CsCo2F5 [Imma]; PBE+U; volume per atom 17.1 Å³ per atom
LaZn [Pm-3m]; PBE+rVV10L; D(E) averaged from about 0.2 eV below to about 0.2 eV above E_F 1.051 states/eV per atom; average band velocity magnitude at E_F 4.025 10⁵ m/s